Q: What does r2SCAN give for a substitutional chlorine impurity (Cl_O) in low-density (4.75 g cm⁻³) amorphous InGaZnO₄ (O site with Ga–O = 1.82 Å and In–O = 2.06, 2.11 Å before defect formation) (remark: a learned potential made the glass; not checked against measurements; one site in one model; a lower form of another sort isn't counted)?
A: The O vacancy filling energy relative to ½Cl₂ (q = 0 empty, q = +1 filled, EF at the CBM, negative if exothermic) is -1.52 eV and the O vacancy filling energy relative to ½Cl₂ (q = +2 empty, q = +1 filled, EF at the CBM, negative if exothermic) is -1.72 eV.